Calculated properties

Nb5Ge3C (P63/mcm) by r2SCAN -> volume 15 Å³ per atom
LiMnF4 (I41md) by r2SCAN+U -> largest atomic moment 3.29 μB, magnetisation 0.70 T, lead of parallel spins over the best other order 3.1 meV per magnetic atom
lithium cobalt orthosilicate (No. 1) by r2SCANh -> band gap by r2SCANh 3.86 eV, excess of the least direct gap over the band gap by r2SCANh 0.00 eV
Br1 C1 N1 (No. 59) by r2SCAN+rVV10 -> formation energy 0.5 eV per atom [observed: formation enthalpy = 33.58 kcal/mol (298 K)]